DFT results

Formula & Symmetry & Case & Theory & Result \\
\hline
Zr-Ta-Au compound Zr$_{2}$Ta$_{2}$Au & I4/mmm & - & DFT-PBEsol & lowest zone-centre optic mode frequency (negative when imaginary) 74.18 cm^-1; ρ$_{ab}$ (phonon-limited, 300 K) 34.28 μΩ-cm; c-axis ρ$_{e}$-ph at 300 K 46.42 μΩ-cm; electron-phonon coupling constant λ 0.671; electron mean free path at 300 K 3.225 nm \\
BaSbAs & P2$_{1}$/m & - & mBEEF & calculated E$_{g}$ 0.00 eV \\
RbKTe & P4/nmm & - & DFT (r2SCAN) & average electron effective mass 0.28 m₀ \\
HfSnSSe$_{3}$ & P3m1 & pressure: 1.5 GPa & HISS & calculated smallest direct gap 1.950 eV \\
HfMoV4 & F-43m & - & hybrid DFT (HSE06) & lowest zone-centre optic mode frequency (negative when imaginary) 166.8 cm^-1 \\
BaPtO₃ & P6₃mc & - & DFT-PBEsol & V/N 15.4 Å^3/atom \\
InAl4BP6 & P3m1 & on the lattice of InAl4BAs6 & HSEsol+SOC & calculated E$_{g}$ 0.79 eV \\
Cd4Se3O & P-43m & - & AK13 & calculated E$_{g}$ 1.30 eV \\
BaGe$_{2}$F$_{6}$ & Immm & - & r2SCAN+rVV10 & harmonic average of the effective mass of holes over crystal directions 1.817 m₀ \\
cesium potassium telluride CsKTe & R$\bar{3}$m & - & DFT (LDA) & bulk modulus 14 GPa \\
ordered GaP$_{0.4}$Sb$_{0.6}$ & R3m & - & r2SCAN+rVV10 & V/N 25.0 Å^3/atom \\
cadmium iridium germanide CdIr$_{2}$Ge$_{2}$ & I4/mmm & - & DFT-PBEsol & ρ$_{calc}$ 12.41 g/cc; average distance from each atom to its closest neighbor 2.569 Å; a 4.189 Å; cell parameter along the c axis 9.793 Å; mean distance between the cadmium site and the 16 closest atoms 3.207 Å \\
Al5As2Bi3 & R3m & on the lattice of Al5As2Sb3 & DFT (r2SCAN) & calculated E$_{g}$ 0.30 eV \\
BaAgGa3 & I4mm & - & hybrid DFT (HSE06) & calculated E$_{g}$ 0.00 eV \\
calcium oxide CaO$_{2}$ & Immm & -2.25% (100) biaxial strain & DFT-PBEsol & V/N 12.3 Å^3/atom \\
scandium lithium selenide ScLiSe$_{2}$ & R3m & - & PET-OMAD-S (machine-learned potential) & C11 83.28 GPa; C12 27.15 GPa; C13 19.18 GPa; C33 92.42 GPa; C44 -5.43 GPa \\